Hf4MnPd15 in P4/mmm by r2SCAN meta-GGA => unsigned on-site spin magnetic moment (Mn, w/ SOC) 4.29 Bohr magnetons, net spin magnetisation including spin-orbit coupling 4.59 μB per formula unit
TiV14W in Cmmm by r2SCAN meta-GGA => unsigned on-site spin magnetic moment (Ti, w/ SOC) 0.39 Bohr magnetons, net spin magnetisation including spin-orbit coupling 1.51 μB per formula unit
KLi2CeSb2 in P-3m1 by r²SCAN+rVV10 => unsigned on-site spin magnetic moment (Ce, w/ SOC) 1.04 Bohr magnetons
TlMoCl6 in R-3m by r²SCAN+U+rVV10 => unsigned on-site spin magnetic moment (Mo, w/ SOC) 0.78 Bohr magnetons, net spin magnetisation including spin-orbit coupling 0.99 μB per formula unit
Li4PaS5 in I4/m by r2SCAN meta-GGA => unsigned on-site spin magnetic moment (S, w/ SOC) 0.16 Bohr magnetons, net spin magnetisation including spin-orbit coupling 0.99 μB per formula unit
Sr2NiSbO6 in I4/m by r²SCAN+U => unsigned on-site spin magnetic moment (Ni, w/ SOC) 1.15 Bohr magnetons, net spin magnetisation including spin-orbit coupling 1.00 μB per formula unit
Fe2Rh5Ir2 in P-1 by r2SCAN meta-GGA => unsigned on-site spin magnetic moment (Fe, w/ SOC) 3.20 Bohr magnetons
Na3Pu2SbSe6 in C2/m by r²SCAN+rVV10 => unsigned on-site spin magnetic moment (Pu, w/ SOC) 4.64 Bohr magnetons, net spin magnetisation including spin-orbit coupling 9.70 μB per formula unit